Simulation summary

ordered NaSe0.75S0.25 in No. 156; mTASK; CBM effective mass: 0.58 m_0
Sn3TeO4Br2 in Amm2; GGA-PBEsol; CBM effective mass: 0.32 m_0
Ba2ZnNSb in P21/m; optB88-vdW; CBM effective mass: 0.70 m_0
CsMgAgS2 in No. 67; WC; CBM effective mass: 0.40 m_0
Ca4Pb6As6O24BrCl in No. 147; HISS; CBM effective mass: 0.92 m_0
In5AlAs4P2 in No. 1; GGA-PBEsol; CBM effective mass: 0.03 m_0
ZnAlNO in No. 29; r2SCAN meta-GGA; CBM effective mass: 0.30 m_0
W3Se5Te in No. 8; r²SCAN+D3(BJ) (remark: doubtful); CBM effective mass: 0.51 m_0
GaPbIO6 in No. 149; r²SCAN+rVV10; CBM effective mass: 0.51 m_0
K2NH5 in No. 8; HLE17 (remark: doubtful); CBM effective mass: 2.58 m_0
LaPbSbO6 in No. 149; GGA-PBEsol; CBM effective mass: 0.49 m_0
LaLu2NbO7 in No. 63; r2SCAN meta-GGA (remark: doubtful: the cell isn't fully relaxed); CBM effective mass: 1.94 m_0